a-SiO$_{2}$ (4.1 OH/nm²), reaction CCTBA → Co2(CO)5(C6H10)* + CO (CCTBA = dicobalt hexacarbonyl tert-butylacetylene) at a full inhibitor layer of (dimethylamino)trimethylsilane (bound by SiMe3(NMe2) + H* → SiC3H9* + C2H7N; 2.8 per nm²), less one molecule per cell,, A = 1.45 nm², P = 10 Pa by transition-state theory on HSE06-D3(BJ)//r2SCAN+rVV10 (remark: not checked against measurements; from a constrained structure, not a true saddle; its electronic state is in doubt; one patch of a glass that a learned potential made; the slab has a lower form; with estimated vibrations) -> Arrhenius activation energy of the reaction from the adsorbed state (250 °C) 1.49 eV, log10 of the rate constant of the reaction from the adsorbed state in s⁻¹ (250 °C) 0.2, log10 of the reverse rate constant in s⁻¹ (250 °C) 11.2, log10 of the reaction probability per collision (250 °C) -10.7
bare (100) face of TiN, tris(methylcyclopentadienyl)yttrium adsorbed on a full inhibitor layer of butanethiol (bound by BuSH → C4H9S* + ½ H2; 5.6 per nm²), less one molecule per cell,, A = 1.78 nm², P = 10 Pa by transition-state theory on r2SCAN+rVV10 (remark: not checked against measurements; its electronic state is in doubt; the reference layer relaxed to a lower form; with estimated vibrations) -> log10 of the equilibrium fractional coverage by the intact molecule, ignoring reactions (250 °C) -8.8